DFT results

crystal & case & method & remark & result \\
\hline
amorphous SiO2 with 4.1 OH/nm² & reaction O-[C3H9Si]* + Al(iBu)3 → O-Al(iBu)2* + [C3H9Si]iBu (Al(iBu)3 = triisobutylaluminium) at a full inhibitor layer of (dimethylamino)trimethylsilane (bound by SiMe3(NMe2) + H* → SiC3H9* + C2H7N; 2.8 per nm²), 1.45 nm² surface unit cell & optB88-vdW//r²SCAN+rVV10 & not checked against measurements; one patch of a glass that a learned potential made; the slab has a lower form & reaction energy before product desorption, relative to the separated reactants -0.98 eV; energy of the separated products relative to the separated reactants -0.68 eV \\
bare WC(0001), W-terminated & reaction Ru(dmbd)(CO)3 → C9H9O3Ru* + H* (by C-H scission; Ru(dmbd)(CO)3 = tricarbonyl(2,3-dimethylbutadiene)ruthenium), 0.88 nm² surface unit cell & optB88-vdW//r²SCAN+rVV10 & not checked against measurements & adsorbed-product state energy with respect to the isolated reactants (with annealing of the surface) -5.73 eV \\
pristine (100) surface of TiN & reaction [C6H6N]* + ZnEt2 → Et* + [C6H6N]ZnEt (ZnEt2 = diethylzinc) at a full inhibitor layer of aniline (bound by aniline → C6H6N* + ½ H2; 4.5 per nm²), 1.78 nm² surface unit cell & r²SCAN+rVV10 & not checked against measurements & reaction energy before product desorption, relative to the separated reactants 1.40 eV; energy of the separated products relative to the separated reactants 1.78 eV \\
bare cubic TaN(100), distorted & reaction butanal → C4H7O* + H* (by C-H scission, with the H going to the surface's N), 1.54 nm² cell & RPBE//r²SCAN+rVV10 & not checked against measurements; its electronic state is in doubt; the ideal slab's distortion is peculiar to this cell & reaction energy before product desorption, relative to the separated reactants 0.12 eV \\
Si(100)-(2×1), with one NH2 and one H on each dimer, and every NH2 on the same side of the row & reaction Si-H* + Ru(tmm)(CO)3 → Si-Ru(CO)3(tmm·H)* (Ru(tmm)(CO)3 = tricarbonyl(trimethylenemethane)ruthenium), 1.18 nm² cell & HSE06-D3(BJ)//r²SCAN+rVV10 & not checked against measurements & reaction energy before product desorption, relative to the separated reactants -0.67 eV \\
amorphous HfO2 with 6.7 OH/nm² & reaction [C6H4FN]H* + Hf(NMe2)4 → [C6H4FN]Hf(NMe2)3* + HNMe2 (Hf(NMe2)4 = tetrakis(dimethylamido)hafnium) at a full inhibitor layer of FC6H4NH2 (bound by FC6H4NH2 + OH* → C6H5NF* + H2O; 3.3 per nm²), less one molecule per cell,, 1.19 nm² surface unit cell & HSE06-D3(BJ)//r²SCAN+rVV10 & not checked against measurements; one patch of a glass that a learned potential made; other bonds change too & reaction energy before product desorption, relative to the separated reactants -1.24 eV; energy of the separated products relative to the separated reactants -1.01 eV \\
Si0.5Ge0.5(100)-(2×1), with one H on each dimer atom & reaction MoCl5 → MoCl4* + Cl* (opening one of the surface's Si-Ge bonds), 1.22 nm² cell & optB88-vdW//r²SCAN+rVV10 & not checked against measurements; one random arrangement of the alloy; other bonds change too & adsorbed-product state energy with respect to the isolated reactants (with annealing of the surface) -1.15 eV \\
clean (111) facet of Cu & reaction HfCp2Me2 → Hf(C5H5)2Me* + Me* (HfCp2Me2 = bis(cyclopentadienyl)dimethylhafnium) at a full inhibitor layer of acetic acid (bound by AcOH → C2H3O2* + ½ H2; 6.7 per nm²), less one molecule per cell,, 1.48 nm² surface unit cell & optB88-vdW//r²SCAN+rVV10 & not checked against measurements; the inhibitors move aside, over an unknown barrier & reaction energy before product desorption, relative to the separated reactants 0.63 eV \\
rutile SnO2(110), hydroxylated (terminal OH: 4.7 nm⁻², bridging OH: 4.7 nm⁻²) & reaction O-H* + Ru(EtCp)2 → O-Ru(EtCp)* + EtCpH (Ru(EtCp)2 = bis(ethylcyclopentadienyl)ruthenium) at a full inhibitor layer of (dimethylamino)trimethylsilane (bound by SiMe3(NMe2) + H* → SiC3H9* + C2H7N; 2.3 per nm²), less one molecule per cell,, 1.29 nm² surface unit cell & optB88-vdW//r²SCAN+rVV10 & not checked against measurements; sensitive to the slab's thickness & reaction energy before product desorption, relative to the separated reactants -0.05 eV; energy of the separated products relative to the separated reactants 1.66 eV \\
clean (110) facet of W & reaction WF6 → WF5* + F* at a full inhibitor layer of acetic acid (bound by AcOH → C2H3O2* + ½ H2; 7.4 per nm²), 1.48 nm² surface unit cell & r²SCAN+rVV10 & not checked against measurements; the inhibitors move aside, over an unknown barrier & reaction energy before product desorption, relative to the separated reactants -0.01 eV \\
amorphous Al2O3 with 7.2 OH/nm² & reaction SiH3Cl → SiH3* + Cl* (with one of the surface's OH pulled off it and onto the Si in the product's settled form, so that the unit has no bond to the surface), 1.11 nm² surface unit cell & optB88-vdW//r²SCAN+rVV10 & not checked against measurements; a product has no bond to the surface, and might desorb; one patch of a glass that a learned potential made; the slab has a lower form & adsorbed-product state energy with respect to the isolated reactants (with annealing of the surface) -1.07 eV \\
a-MoO3 surface (4.1 OH nm⁻²) representing the native oxide of molybdenum & reaction O-H* + Ru(EtCp)2 → O-Ru(EtCp)* + EtCpH (Ru(EtCp)2 = bis(ethylcyclopentadienyl)ruthenium) at a full inhibitor layer of bis(dimethylamino)dimethylsilane (bound by SiMe2(NMe2)2 + H* → SiC4H12N* + C2H7N; 2.0 per nm²), 1.46 nm² surface unit cell & optB88-vdW//r²SCAN+rVV10 & not checked against measurements; a spectator ligand has slipped on or left its metal; one patch of a glass that a learned potential made & reaction energy before product desorption, relative to the separated reactants 1.18 eV \\
model of the native oxide film on cobalt, wurtzite CoO(0001) with bridging OH at a surface density of 5.7 nm⁻² & reaction O-H* + Ru(cymene)(chd) → O-Ru(chd)(cymene·H)* (Ru(cymene)(chd) = (1,3-cyclohexadiene)(p-cymene)ruthenium), 1.40 nm² surface unit cell & rev-vdW-DF2//r²SCAN+rVV10 & not checked against measurements; this method nearly closes the oxide's gap & reaction energy before product desorption, relative to the separated reactants -0.10 eV \\
Ru(0001) surface covered by disordered RuO2 with 3.8 OH/nm² (Ru native-oxide model) & reaction C2H3O2* + H2O → AcOH + OH* at a full inhibitor layer of acetic acid (bound by AcOH + OH* → C2H3O2* + H2O; 3.8 per nm²), 1.57 nm² surface unit cell & r²SCAN+rVV10 & this method missed its lab check on layers' densities and losses; one patch of a glass that a learned potential made & E(separated products) − E(separated reactants), with the surface annealed 0.77 eV \\
clean (110) facet of Mo & reaction C3H8N* + H2 → NMe3 + H* at a full inhibitor layer of trimethylamine (bound by NMe3 → C3H8N* + ½ H2; 3.3 per nm²), 1.54 nm² surface unit cell & r²SCAN+rVV10 & this method missed its lab check on layers' densities and losses & reaction energy before product desorption, relative to the separated reactants -0.74 eV; energy of the separated products relative to the separated reactants 0.08 eV; ΔE_des (gaseous product) 0.82 eV \\
a-WO3 surface (4.1 OH nm⁻²) representing the native oxide of tungsten & reaction C6H11* + H2O → C6H12O + H* at a full inhibitor layer of 3-hexyne (bound by hexyne + H* → C6H11*; 2.7 per nm²), 1.46 nm² surface unit cell & rev-vdW-DF2//r²SCAN+rVV10 & r2SCAN+rVV10 missed its lab check on layers' densities and losses; one patch of a glass that a learned potential made & reaction energy before product desorption, relative to the separated reactants 0.00 eV; energy of the separated products relative to the separated reactants 0.30 eV; ΔE_des (gaseous product) 0.29 eV \\
bare β-Mo2N(001) & reaction Hf(NMe2)4 → Hf(NMe2)3* + NMe2* (Hf(NMe2)4 = tetrakis(dimethylamido)hafnium), 1.44 nm² cell & r²SCAN+rVV10 & not checked against measurements; r2SCAN+rVV10's magnetism here may be an artefact; the slab has a lower form & reaction energy before product desorption, relative to the separated reactants -3.66 eV \\
amorphous TiO2 with 4.1 OH per nm², carrying the product of O-H* + Ru(chd)(CO)3 → O-Ru(CO)3(chd·H)* & reaction Ru(CO)3(chd·H)* + H2 → Ru(CO)2(chd·H)(H2)* + CO, 1.46 nm² cell & rev-vdW-DF2//r²SCAN+rVV10 & not checked against measurements; one patch of a glass that a learned potential made & reaction energy before product desorption, relative to the separated reactants 0.90 eV; energy of the separated products relative to the separated reactants 1.03 eV; ΔE_des (gaseous product) 0.13 eV \\
OH-functionalized 4H-SiC(0001) with one group on each top-layer Si atom & reaction O-H* + Hf(MeCp)2Me(OMe) → O-Hf(MeCp)2Me* + MeOH (Hf(MeCp)2Me(OMe) = methoxo(methyl)bis(methylcyclopentadienyl)hafnium), 0.98 nm² surface unit cell & rev-vdW-DF2//r²SCAN+rVV10 & not checked against measurements; on the hexagonally stacked one of this polytype's two terraces & energy of the separated products relative to the separated reactants 0.82 eV \\
Ge(100)-(2×1):H with one H per dimer atom & reaction Ge-H* + MoOCl4 → Ge-MoOCl3* + HCl, 1.28 nm² surface unit cell & r²SCAN+rVV10 & not checked against measurements & reaction energy before product desorption, relative to the separated reactants -0.49 eV; energy of the separated products relative to the separated reactants -0.23 eV; ΔE_des (gaseous product) 0.26 eV \\
bare Ru(0001) & reaction AlEt3 → AlEt2* + Et* (AlEt3 = triethylaluminium) at a full inhibitor layer of butanethiol (bound by BuSH → C4H9S* + ½ H2; 5.7 per nm²), less one molecule per cell,, 1.57 nm² cell & r²SCAN+rVV10 & not checked against measurements & reaction energy before product desorption, relative to the separated reactants -0.64 eV \\
hydroxylated (-111) surface of monoclinic ZrO2, with 4.5 bridging OH groups per nm² & reaction [C2H5O]* + MoCl5 → Cl* + [C2H5O]MoCl4 at a full inhibitor layer of ethanol (bound by EtOH + OH* → C2H5O* + H2O; 4.5 per nm²), 1.33 nm² surface unit cell & optB88-vdW//r²SCAN+rVV10 & not checked against measurements; in the adsorbed product the ligand only bridges to the surface & reaction energy before product desorption, relative to the separated reactants -2.01 eV \\
hydroxylated hexagonal La2O3(0001), with 10.0 OH per nm² & reaction O-H* + Ru(EtCp)2 → O-Ru(EtCp)* + EtCpH (Ru(EtCp)2 = bis(ethylcyclopentadienyl)ruthenium) at a full inhibitor layer of aniline (bound by aniline + OH* → C6H6N* + H2O; 3.3 per nm²), less one molecule per cell,, 1.20 nm² cell & rev-vdW-DF2//r²SCAN+rVV10 & not checked against measurements; other bonds change too; the slab has a lower form; the surface has many forms, and lower ones may exist & reaction energy before product desorption, relative to the separated reactants 1.60 eV; energy of the separated products relative to the separated reactants 1.84 eV \\
amorphous Ta2O5 with 4.7 OH per nm², carrying the product of Mo(cht)(CO)3 → Mo(cht)(CO)2* + CO & reaction Mo(cht)(CO)2* + H2 → Mo(cht)(CO)(H2)* + CO, 1.27 nm² cell & rev-vdW-DF2//r²SCAN+rVV10 & not checked against measurements; one patch of a glass that a learned potential made; the slab has a lower form & reaction energy before product desorption, relative to the separated reactants 1.06 eV; energy of the separated products relative to the separated reactants 1.47 eV; ΔE_des (gaseous product) 0.41 eV \\